spinel zinc gallate in Fd-3m, cubic, neutral vacancy on the oxygen sublattice, 28-atom cell, from the pure elements by MACE-MPA-0 (machine-learned potential) -> defect formation energy 5.1 eV